Relaxed structures from a DFT study of a Si vacancy near the interface of SiO2 on Si(111)

They can include metastable forms and reference structures, such as a clean host or a free molecule. Learned potentials proposed many of the starting structures, and made any amorphous part.

A periodic cell (H6O85Si181), relaxed in r2SCAN:
272
Lattice="11.5491 0 0 0 13.3358 0 -0.2515 0.7446 30.4363" pbc="T T T"
Si 7.575 0.178 0.643
Si 9.513 3.606 0.58
Si 11.403 0.26 0.688
Si 1.948 3.429 0.694
Si 0.015 6.871 0.726
Si 3.744 6.908 0.744
Si 9.552 10.23 0.664
Si 1.822 10.252 0.717
Si 5.585 10.312 0.664
Si 3.753 0.367 0.754
Si 5.65 3.575 0.815
Si 7.603 6.827 0.859
Si 7.558 9.139 1.35
Si 7.618 2.436 1.402
Si 11.444 2.489 1.421
Si 1.818 12.501 1.425
Si 1.879 5.687 1.482
Si 9.594 5.783 1.505
Si 3.729 9.133 1.51
Si 11.461 9.11 1.484
Si 9.507 12.444 1.47
Si 5.637 12.496 1.495
Si 5.641 5.785 1.601
Si 3.789 2.474 1.736
Si 7.606 2.437 3.794
Si 11.439 2.467 3.809
Si 7.579 9.118 3.753
Si 11.442 9.112 3.844
Si 9.508 12.447 3.829
Si 1.809 12.471 3.809
Si 1.837 5.738 3.856
Si 5.645 5.774 3.942
Si 9.555 5.767 3.861
Si 3.741 9.12 3.862
Si 5.646 12.464 3.851
Si 3.743 2.455 4.031
Si 9.521 1.338 4.611
Si 7.61 4.655 4.629
Si 1.816 7.982 4.62
Si 5.673 8.019 4.642
Si 9.5 8.008 4.603
Si 7.576 11.324 4.591
Si 11.439 11.347 4.62
Si 3.717 11.35 4.636
Si 1.78 1.334 4.671
Si 5.692 1.334 4.665
Si 11.457 4.657 4.673
Si 3.724 4.674 4.765
Si 1.775 1.326 7.037
Si 5.665 1.324 7.006
Si 9.508 1.331 6.98
Si 7.605 4.653 6.999
Si 11.44 4.658 7.033
Si 1.817 7.989 6.985
Si 5.671 8.004 7.002
Si 9.508 8 6.978
Si 3.721 11.341 7
Si 7.58 11.313 6.95
Si 11.43 11.348 6.99
Si 3.706 4.653 7.111
Si 7.579 0.194 7.733
Si 3.721 0.227 7.798
Si 11.403 0.224 7.834
Si 5.673 3.547 7.787
Si 9.52 3.538 7.815
Si 3.742 6.894 7.806
Si 7.591 6.881 7.788
Si 11.437 6.896 7.786
Si 1.792 10.215 7.773
Si 5.654 10.228 7.778
Si 9.505 10.224 7.765
Si 1.76 3.525 7.899
Si 5.662 3.539 10.132
Si 1.785 10.214 10.133
Si 5.655 10.223 10.136
Si 9.5 10.218 10.129
Si 7.556 13.521 10.068
Si 9.508 3.525 10.185
Si 3.748 6.876 10.158
Si 7.596 6.872 10.156
Si 11.448 6.899 10.154
Si 3.711 13.562 10.167
Si 11.374 13.556 10.212
Si 1.715 3.507 10.291
Si 7.576 2.382 10.889
Si 3.73 2.47 10.933
Si 5.671 5.744 10.943
Si 9.536 5.771 10.93
Si 3.721 9.111 10.901
Si 7.589 9.109 10.915
Si 1.774 12.434 10.924
Si 5.64 12.442 10.94
Si 9.434 12.434 10.945
Si 1.819 5.771 10.956
Si 11.409 9.122 10.969
Si 11.306 2.375 11.203
Si 7.772 2.09 13.201
Si 3.747 9.091 13.24
Si 3.784 2.531 13.273
Si 5.763 5.658 13.302
Si 1.863 5.816 13.308
Si 9.583 5.768 13.281
Si 7.619 9.13 13.269
Si 11.365 9.216 13.346
Si 1.756 12.435 13.274
Si 5.596 12.437 13.311
Si 9.248 12.725 13.274
Si 11.297 2.37 13.719
Si 7.77 4.429 13.946
Si 5.711 7.957 13.948
Si 1.884 1.342 13.973
Si 5.704 1.352 14.033
Si -0.035 4.694 14.123
Si 1.809 8.064 14.064
Si 3.687 11.302 14.066
Si 7.524 11.341 14.139
Si 11.249 11.548 14.065
Si 3.782 4.723 14.215
Si 9.488 7.987 14.155
Si 9.963 1.602 16.042
Si 2.12 1.354 16.245
Si 7.777 4.635 16.26
Si 5.755 8.067 16.256
Si 5.861 1.415 16.375
Si 1.935 8.078 16.407
Si 3.767 11.357 16.42
Si 11.395 11.442 16.421
Si 0.067 4.804 16.451
Si 7.614 11.384 16.537
Si 9.514 7.983 16.556
Si 3.84 4.756 16.659
Si 7.929 13.74 16.866
Si 7.498 6.794 17.142
Si 1.771 10.304 17.105
Si 3.983 13.575 17.132
Si 0.178 13.7 17.061
Si 1.886 3.493 17.218
Si 5.87 3.646 17.172
Si 9.725 3.701 17.242
Si 0.019 7.017 17.218
Si 3.913 7.088 17.309
Si 5.628 10.197 17.259
Si 9.532 10.221 17.3
O 8.157 0.663 18.484
H 3.957 13.576 18.616
O 0.437 0.585 18.686
O 6.927 6.467 18.679
O 1.521 10.257 18.731
O 1.555 3.062 18.796
O 6.161 3.871 18.79
O 9.782 3.827 18.903
O 4.166 7.49 18.916
O 5.336 9.878 18.876
O 9.585 10.049 18.953
Si 0.231 6.797 19.527
Si 1.174 1.705 19.604
Si 6.588 5.187 19.646
Si 4.601 8.775 19.842
H 1.274 5.793 19.85
O 10.328 6.212 20.043
O 8.004 11.828 20.012
Si 8.183 13.437 19.992
Si 9.559 4.776 20.22
Si 1.642 9.572 20.176
O 2.502 1.105 20.306
O 0.742 8.196 20.275
Si 8.92 10.531 20.349
O 7.967 4.928 20.437
O 3.203 9.288 20.489
O 9.59 13.826 20.621
O 5.344 5.428 20.665
O 0.159 1.999 20.817
O 7.042 0.771 20.883
O 8.015 9.378 21.021
O 5.587 8.515 21.119
O 1.131 10.634 21.265
O 10.066 10.896 21.411
O 4.722 1.518 21.526
Si 10.752 0.954 21.603
O 10.088 4.116 21.573
Si 3.14 1.529 21.728
H 1.353 7.346 21.962
Si 6.756 9.215 22.029
O 0.021 12.958 22.001
Si -0.08 11.346 22.05
Si 6.112 1.036 22.153
O 2.684 3.025 22.156
Si 5.217 5.581 22.274
O 6.305 10.662 22.576
O 6.677 6.133 22.676
O 3.983 6.544 22.742
O 1.328 6.706 22.681
O 10.193 1.82 22.855
O 2.689 13.846 22.912
Si 10.486 3.425 22.962
O 6.734 2.162 23.129
O 5.109 4.176 23.07
O 5.869 13.098 23.084
O 0.468 3.679 23.292
O 7.166 8.451 23.417
Si 2.022 3.502 23.564
Si 2.603 6.401 23.621
O -0.008 10.873 23.579
Si 6.114 11.692 23.799
Si 6.046 3.294 24.048
Si 7.049 6.948 24.008
O 2.582 4.879 24.135
O 9.72 4.075 24.204
Si 2.256 0.8 24.456
O 2.321 2.389 24.696
O 8.422 6.379 24.674
O 4.835 11.307 24.692
O 0.731 13.691 24.691
O 7.227 4.099 24.771
O 7.381 11.784 24.817
O 2.325 10.963 24.904
H 9.86 13.063 24.853
O 5.802 6.707 25.041
O 2.438 7.25 25.001
Si 0.746 10.641 24.981
Si 8.631 4.811 25.099
O 5.109 2.723 25.246
O 0.61 9.095 25.351
O 3.267 13.353 25.443
Si 3.558 11.763 25.559
Si 11.096 13.105 25.629
Si 1.491 7.975 26.094
O 0.058 11.619 26.071
Si 7.565 11.968 26.419
Si 5.702 6.248 26.601
O 9.027 4.665 26.66
Si 5.068 3.175 26.81
O 7.545 13.528 26.835
O 10.867 0.685 26.929
O 5.699 4.665 26.896
O 0.363 7.138 26.939
O 8.956 11.27 26.874
O 3.797 11.434 27.128
O 7.032 6.911 27.197
O 2.473 8.607 27.224
O 6.383 11.228 27.208
O 4.349 6.788 27.266
O 3.603 3.202 27.476
O 5.913 2.106 27.667
O 10.908 3.182 27.847
O 10.632 9.357 27.809
O 1.513 1.74 27.923
O 8.474 2.404 27.851
Si 9.384 3.722 27.924
Si 7.292 1.334 27.951
Si -0.087 1.67 28.048
Si 3.769 8.075 28.029
O 4.912 9.211 28.02
Si 5.041 10.817 27.967
O 9.481 7.024 28.079
Si 10.919 7.766 28.063
Si 9.293 10.237 28.071
O 8.054 9.189 28.191
Si 7.973 7.576 28.287
Si 2.679 2.593 28.645
O 9.171 4.45 29.36
O 7.262 14.046 29.44
O 11.029 1.06 29.481
O 2.017 3.799 29.535
O 0.013 7.576 29.53
O 3.402 7.664 29.538
O 9.412 11.067 29.452
O 5.09 11.344 29.488
O 3.502 1.546 29.587
O 7.297 7.203 29.692
H 1.584 10.95 29.661
H 5.24 4.341 29.768

A periodic cell (H6O85Si181, net moment 2 μB), relaxed in r2SCAN:
272
Lattice="11.5491 0 0 0 13.3358 0 -0.2515 0.7446 30.4363" pbc="T T T"
Si 7.575 0.176 0.642
Si 9.519 3.605 0.58
Si 11.405 0.258 0.69
Si 1.954 3.426 0.694
Si 0.016 6.873 0.728
Si 3.747 6.909 0.745
Si 9.55 10.23 0.658
Si 1.826 10.253 0.714
Si 5.587 10.314 0.664
Si 3.758 0.366 0.755
Si 5.656 3.576 0.815
Si 7.603 6.831 0.862
Si 7.623 2.435 1.401
Si 11.45 2.487 1.423
Si 7.559 9.143 1.356
Si 1.823 12.501 1.424
Si 1.882 5.687 1.475
Si 9.595 5.783 1.502
Si 3.732 9.135 1.509
Si 11.463 9.113 1.478
Si 9.508 12.443 1.468
Si 5.641 12.496 1.5
Si 5.643 5.786 1.602
Si 3.797 2.473 1.738
Si 7.615 2.439 3.794
Si 11.448 2.466 3.811
Si 1.841 5.74 3.848
Si 7.584 9.126 3.76
Si 11.446 9.116 3.837
Si 9.514 12.449 3.829
Si 1.817 12.473 3.808
Si 5.649 5.779 3.942
Si 9.559 5.769 3.857
Si 3.747 9.124 3.86
Si 5.656 12.466 3.857
Si 3.756 2.456 4.035
Si 9.529 1.339 4.614
Si 7.614 4.659 4.626
Si 1.819 7.985 4.61
Si 5.678 8.024 4.641
Si 9.505 8.01 4.598
Si 7.585 11.332 4.606
Si 11.446 11.349 4.615
Si 3.726 11.353 4.637
Si 1.791 1.335 4.67
Si 5.706 1.335 4.676
Si 11.462 4.658 4.666
Si 3.727 4.678 4.758
Si 1.792 1.327 7.037
Si 5.687 1.328 7.022
Si 9.521 1.336 6.986
Si 7.607 4.66 6.994
Si 11.448 4.66 7.024
Si 1.821 7.995 6.973
Si 5.677 8.013 7.001
Si 9.514 8 6.971
Si 3.734 11.345 7
Si 7.595 11.326 6.97
Si 11.44 11.348 6.984
Si 3.706 4.663 7.1
Si 3.74 0.23 7.801
Si 7.604 0.206 7.778
Si 11.419 0.223 7.828
Si 9.525 3.547 7.805
Si 5.67 3.56 7.777
Si 3.742 6.904 7.798
Si 7.594 6.888 7.783
Si 11.445 6.896 7.774
Si 1.803 10.219 7.765
Si 5.666 10.235 7.782
Si 9.521 10.22 7.762
Si 1.768 3.527 7.892
Si 5.656 3.563 10.119
Si 3.744 6.89 10.147
Si 7.598 6.887 10.15
Si 11.46 6.897 10.139
Si 1.801 10.216 10.124
Si 5.673 10.232 10.142
Si 9.526 10.214 10.126
Si 7.593 13.541 10.13
Si 9.515 3.546 10.172
Si 3.738 13.566 10.169
Si 11.407 13.553 10.203
Si 1.725 3.507 10.283
Si 7.576 2.433 10.885
Si 3.738 2.472 10.935
Si 5.662 5.77 10.932
Si 9.539 5.789 10.917
Si 3.733 9.122 10.899
Si 7.606 9.119 10.918
Si 1.804 12.432 10.92
Si 5.67 12.45 10.947
Si 1.824 5.768 10.951
Si 11.435 9.109 10.964
Si 9.488 12.423 10.957
Si 11.306 2.376 11.172
Si 7.565 2.473 13.204
Si 3.741 9.132 13.239
Si 3.757 2.505 13.279
Si 1.851 5.767 13.307
Si 5.669 5.766 13.294
Si 9.576 5.809 13.266
Si -0.105 9.107 13.344
Si 7.628 9.121 13.274
Si 1.817 12.43 13.268
Si 9.49 12.369 13.301
Si 5.687 12.463 13.312
Si 11.237 2.337 13.671
Si 1.833 1.338 13.96
Si 7.658 4.672 13.954
Si 5.678 8.021 13.954
Si 5.688 1.377 14.057
Si -0.084 4.664 14.101
Si 1.854 7.999 14.078
Si 3.755 11.34 14.06
Si 11.429 11.351 14.092
Si 3.758 4.697 14.211
Si 9.508 7.996 14.158
Si 7.572 11.312 14.166
Si 9.909 1.567 15.988
Si 2.098 1.344 16.231
Si 7.745 4.669 16.266
Si 5.734 8.067 16.265
Si 5.847 1.415 16.397
Si 0.044 4.781 16.425
Si 1.923 8.063 16.427
Si -0.125 11.402 16.447
Si 3.78 11.355 16.412
Si 9.513 7.969 16.559
Si 7.615 11.356 16.562
Si 3.815 4.745 16.653
Si 7.907 13.713 16.872
Si 0.148 13.687 17.019
Si 1.801 10.296 17.137
Si 3.959 13.572 17.128
Si 1.859 3.479 17.203
Si 5.85 3.652 17.166
Si 9.695 3.687 17.199
Si 7.483 6.81 17.158
Si 0.007 6.979 17.216
Si 3.897 7.072 17.315
Si 5.613 10.182 17.285
Si 9.543 10.202 17.306
O 8.185 0.64 18.483
H 3.919 13.577 18.611
O 0.366 0.597 18.651
O 6.908 6.501 18.698
O 1.519 3.054 18.782
O 6.151 3.889 18.78
O 1.641 10.295 18.768
O 9.749 3.805 18.866
O 4.165 7.459 18.92
O 5.296 9.864 18.897
O 9.592 10.036 18.958
Si 0.241 6.793 19.529
Si 1.129 1.693 19.577
Si 6.578 5.202 19.64
H 1.326 5.84 19.859
Si 4.582 8.739 19.861
O 8.006 11.81 20.015
Si 8.169 13.421 19.995
O 10.359 6.16 20.063
Si 9.549 4.745 20.196
O 0.642 8.255 20.171
Si 1.643 9.543 20.193
O 2.457 1.085 20.279
O 7.962 4.936 20.415
Si 8.925 10.514 20.351
O 3.188 9.207 20.538
O 5.337 5.421 20.666
O 9.542 13.827 20.684
O 6.99 0.747 20.842
O 0.128 1.983 20.805
O 8.017 9.362 21.022
O 5.595 8.483 21.122
O 1.138 10.614 21.281
O 10.066 10.879 21.417
O 4.685 1.496 21.503
Si 10.747 0.938 21.618
O 10.027 4.051 21.555
Si 3.103 1.51 21.697
Si 6.757 9.193 22.026
Si -0.076 11.329 22.049
O 0.022 12.941 21.99
Si 6.076 1.011 22.124
O 2.659 3.01 22.127
Si 5.218 5.562 22.273
O 1.442 6.831 22.596
O 6.298 10.633 22.583
O 6.681 6.104 22.68
O 3.994 6.531 22.748
O 10.245 1.803 22.896
O 2.653 13.835 22.89
Si 10.482 3.417 22.951
H 0.615 7.147 22.964
O 6.707 2.128 23.107
O 5.104 4.154 23.061
O 5.839 13.07 23.054
O 0.461 3.762 23.233
O 7.18 8.427 23.412
Si 2.004 3.505 23.528
Si 2.621 6.403 23.624
O -0.017 10.863 23.583
Si 6.1 11.679 23.79
Si 6.036 3.264 24.034
Si 7.049 6.929 24.005
O 2.595 4.868 24.106
O 9.728 4.069 24.202
Si 2.228 0.79 24.435
O 2.26 2.385 24.663
O 8.418 6.352 24.675
O 4.824 11.301 24.693
O 0.716 13.655 24.689
O 7.228 4.057 24.757
O 7.367 11.792 24.808
O 2.317 10.954 24.918
H 9.844 13.042 24.867
O 5.8 6.7 25.038
O 2.413 7.218 25.018
Si 0.739 10.629 24.982
Si 8.623 4.782 25.097
O 5.096 2.704 25.236
O 0.609 9.071 25.33
O 3.255 13.357 25.418
Si 3.549 11.769 25.557
Si 11.083 13.081 25.637
Si 1.486 7.968 26.109
O 0.044 11.592 26.079
Si 7.557 11.971 26.409
Si 5.695 6.242 26.597
O 9.018 4.644 26.658
Si 5.059 3.164 26.798
O 7.545 13.53 26.83
O 10.869 0.668 26.934
O 5.685 4.657 26.878
O 0.352 7.135 26.944
O 8.946 11.267 26.863
O 3.792 11.454 27.129
O 7.026 6.894 27.2
O 2.467 8.608 27.23
O 6.376 11.236 27.203
O 4.345 6.791 27.261
O 3.596 3.189 27.468
O 5.912 2.104 27.659
O 10.908 3.17 27.838
O 10.62 9.353 27.801
O 1.514 1.727 27.929
O 8.474 2.394 27.868
Si 9.386 3.71 27.927
Si 7.288 1.329 27.952
Si -0.087 1.658 28.049
Si 3.771 8.079 28.029
O 4.906 9.22 28.005
Si 5.035 10.828 27.964
O 9.472 7.02 28.083
Si 10.906 7.765 28.068
Si 9.28 10.234 28.062
O 8.043 9.185 28.173
Si 7.963 7.573 28.286
Si 2.68 2.583 28.646
O 9.182 4.447 29.359
O 9.399 11.061 29.444
O 7.249 14.037 29.439
O 11.026 1.056 29.484
O 2.021 3.792 29.535
O 0.008 7.58 29.53
O 3.412 7.668 29.537
O 5.089 11.344 29.487
O 3.51 1.542 29.586
O 7.288 7.213 29.693
H 1.59 10.953 29.657
H 5.247 4.343 29.767

A periodic cell (H6O85Si181, charge -4), relaxed in r2SCAN:
272
Lattice="11.5491 0 0 0 13.3358 0 -0.2515 0.7446 30.4363" pbc="T T T"
Si 9.509 3.621 0.585
Si 7.579 0.2 0.665
Si 11.402 0.278 0.707
Si 1.926 3.45 0.742
Si 0.004 6.894 0.75
Si 1.812 10.273 0.733
Si 5.577 10.335 0.711
Si 9.548 10.251 0.693
Si 3.749 0.388 0.792
Si 5.638 3.596 0.828
Si 3.729 6.931 0.756
Si 7.587 6.855 0.875
Si 7.614 2.457 1.407
Si 11.431 2.503 1.443
Si 7.556 9.163 1.375
Si 1.818 12.52 1.443
Si 1.871 5.711 1.495
Si 9.583 5.799 1.499
Si 11.458 9.128 1.501
Si 3.72 9.151 1.527
Si 5.642 12.523 1.519
Si 9.509 12.464 1.489
Si 5.628 5.809 1.604
Si 3.786 2.497 1.761
Si 7.616 2.46 3.799
Si 11.445 2.481 3.827
Si 7.583 9.142 3.779
Si 1.821 12.491 3.821
Si 9.518 12.466 3.845
Si 1.84 5.759 3.86
Si 5.641 5.797 3.939
Si 9.556 5.787 3.859
Si 3.744 9.14 3.876
Si 11.448 9.13 3.854
Si 5.662 12.489 3.873
Si 3.761 2.477 4.052
Si 9.532 1.355 4.614
Si 7.609 4.681 4.611
Si 1.824 7.996 4.616
Si 5.678 8.036 4.644
Si 9.512 8.024 4.604
Si 7.594 11.348 4.612
Si 3.737 11.369 4.636
Si 11.455 11.358 4.61
Si 1.802 1.35 4.667
Si 5.717 1.354 4.681
Si 11.467 4.676 4.661
Si 3.733 4.698 4.755
Si 1.81 1.341 7.028
Si 5.705 1.345 7.027
Si 9.537 1.351 6.979
Si 7.606 4.678 6.974
Si 11.463 4.669 7.015
Si 1.827 8.004 6.976
Si 5.681 8.028 7.005
Si 9.523 8.012 6.975
Si 7.609 11.346 6.975
Si 3.747 11.358 7.001
Si 11.452 11.354 6.972
Si 3.717 4.676 7.095
Si 3.759 0.243 7.797
Si 7.626 0.224 7.783
Si 11.443 0.226 7.8
Si 5.682 3.576 7.782
Si 9.526 3.573 7.766
Si 3.75 6.912 7.801
Si 7.6 6.901 7.779
Si 11.455 6.901 7.773
Si 1.819 10.227 7.76
Si 5.682 10.25 7.78
Si 9.535 10.232 7.76
Si 1.79 3.536 7.89
Si 9.546 3.545 10.111
Si 5.677 3.56 10.129
Si -0.08 6.894 10.139
Si 1.822 10.231 10.12
Si 5.695 10.246 10.142
Si 9.548 10.241 10.127
Si 7.645 13.57 10.137
Si 3.742 6.883 10.154
Si 7.613 6.898 10.15
Si 3.766 13.579 10.166
Si 11.436 13.579 10.153
Si 1.713 3.483 10.268
Si 3.744 2.485 10.938
Si 7.614 2.469 10.897
Si 5.673 5.776 10.921
Si 9.546 5.778 10.906
Si 3.751 9.122 10.888
Si 7.633 9.135 10.915
Si 11.454 9.111 10.945
Si 1.823 12.448 10.909
Si 5.713 12.472 10.935
Si 1.818 5.74 10.953
Si 9.543 12.441 10.966
Si 11.293 2.371 11.17
Si 7.934 2.432 13.219
Si 3.753 9.116 13.232
Si 3.779 2.446 13.289
Si 1.748 5.66 13.318
Si 5.675 5.777 13.283
Si 9.583 5.812 13.264
Si -0.08 9.131 13.328
Si 7.678 9.217 13.277
Si 1.873 12.484 13.264
Si 5.765 12.499 13.304
Si 9.666 12.736 13.309
Si 10.459 1.964 13.598
Si 1.66 1.432 13.806
Si 7.655 4.663 13.905
Si 5.726 8.051 13.921
Si 5.849 1.449 13.961
Si 11.335 4.413 14.013
Si 1.845 7.939 14.035
Si -0.093 11.389 14.019
Si 3.802 11.352 14.008
Si 9.526 8.011 14.109
Si 7.733 11.457 14.112
Si 3.741 4.679 14.155
Si 1.992 1.338 16.081
Si 9.784 1.502 16.248
Si 7.753 4.649 16.234
Si 5.733 8.059 16.24
Si 5.818 1.418 16.309
Si -0.012 4.706 16.345
Si 1.909 8.042 16.391
Si -0.126 11.404 16.387
Si 3.785 11.362 16.361
Si 9.507 7.969 16.515
Si 7.622 11.387 16.538
Si 3.802 4.724 16.602
Si 3.884 13.614 17
Si 0.115 13.671 17.049
Si 7.796 13.724 17.024
Si 1.837 3.447 17.118
Si 5.845 3.644 17.126
Si 7.485 6.79 17.125
Si -0.013 6.924 17.147
Si 1.799 10.292 17.067
Si 9.67 3.642 17.246
Si 5.622 10.186 17.237
Si 3.888 7.052 17.272
Si 9.54 10.203 17.265
H 3.878 13.631 18.487
O 0.554 0.466 18.672
O 7.668 0.606 18.68
O 1.568 3.014 18.728
O 6.936 6.489 18.697
O 1.665 10.305 18.716
O 6.153 3.883 18.762
O 9.752 3.885 18.913
O 4.174 7.451 18.894
O 5.315 9.863 18.874
O 9.579 10.018 18.94
Si 1.227 1.655 19.527
Si 0.193 6.819 19.466
Si 6.583 5.188 19.617
Si 4.586 8.74 19.812
H 1.23 5.836 19.866
O 10.291 6.272 20.068
O 0.646 8.27 20.126
Si 1.654 9.551 20.126
O 7.987 11.742 20.106
Si 8.105 13.353 20.087
Si 9.535 4.828 20.206
O 2.565 1.116 20.28
Si 8.93 10.452 20.343
O 9.61 13.791 20.43
O 7.939 4.937 20.467
O 3.192 9.207 20.505
O 0.194 1.952 20.749
O 5.333 5.4 20.661
O 8.031 9.302 21.047
O 5.574 8.497 21.117
O 1.158 10.623 21.235
O 7.191 0.601 21.262
O 10.081 10.8 21.414
Si 10.734 0.918 21.466
O 4.773 1.482 21.57
O 10.106 4.169 21.561
Si 3.175 1.512 21.702
Si 6.746 9.181 22.018
Si -0.068 11.311 22
O -0.032 12.926 21.954
O 2.707 3.002 22.156
Si 6.079 0.948 22.33
Si 5.215 5.533 22.26
O 1.428 6.803 22.587
O 6.319 10.637 22.595
O 10.13 1.785 22.711
O 6.664 6.097 22.683
O 3.978 6.475 22.765
Si 10.453 3.374 22.897
H 0.62 7.195 22.922
O 2.682 13.821 22.871
O 5.125 4.127 23.066
O 5.667 13.027 23.233
O 6.665 2.055 23.345
O 0.438 3.574 23.29
O 7.139 8.421 23.426
Si 2.001 3.444 23.547
O 0.018 10.858 23.545
Si 2.594 6.369 23.622
Si 6.07 11.609 23.851
Si 7.041 6.915 24.004
Si 6.004 3.289 24.127
O 2.522 4.84 24.117
O 9.676 3.994 24.162
Si 2.274 0.747 24.421
O 8.435 6.344 24.637
O 2.324 2.336 24.681
O 0.756 13.627 24.682
O 7.202 4.096 24.822
O 4.829 11.131 24.764
O 7.351 11.768 24.846
O 2.312 10.914 24.94
H 9.867 13.086 24.853
O 2.391 7.194 25.014
Si 0.73 10.611 24.957
Si 8.635 4.777 25.083
O 5.808 6.664 25.052
O 5.028 2.817 25.328
O 0.591 9.052 25.303
O 3.307 13.291 25.38
Si 3.558 11.701 25.579
Si 11.105 13.083 25.626
O 0.022 11.574 26.047
Si 1.476 7.965 26.104
Si 7.543 11.99 26.445
O 9.073 4.676 26.634
Si 5.717 6.269 26.63
O 7.512 13.557 26.829
O 10.914 0.659 26.931
Si 5.05 3.23 26.898
O 8.943 11.31 26.895
O 5.732 4.698 26.991
O 0.344 7.152 26.956
O 7.043 6.969 27.182
O 2.472 8.62 27.199
O 6.363 11.264 27.244
O 3.775 11.451 27.163
O 4.351 6.819 27.26
O 3.587 3.276 27.552
O 5.888 2.119 27.704
O 8.449 2.433 27.792
O 10.903 3.163 27.815
O 10.621 9.381 27.792
O 1.526 1.761 27.928
Si 9.39 3.727 27.915
Si 7.281 1.356 27.965
Si 3.76 8.096 28.039
O 4.902 9.232 28.013
Si 5.024 10.841 28.009
Si -0.073 1.663 28.059
O 9.469 7.055 28.095
Si 10.906 7.796 28.089
Si 9.29 10.271 28.091
O 8.05 9.226 28.185
Si 7.964 7.616 28.307
Si 2.661 2.621 28.701
O 9.178 4.449 29.344
O 7.29 0.733 29.444
O 11.029 1.067 29.484
O 0.012 7.619 29.539
O 3.376 7.69 29.532
O 9.418 11.09 29.466
O 5.07 11.358 29.519
O 3.492 1.566 29.61
O 1.969 3.815 29.567
O 7.264 7.246 29.69
H 1.571 10.974 29.673
H 5.221 4.364 29.779
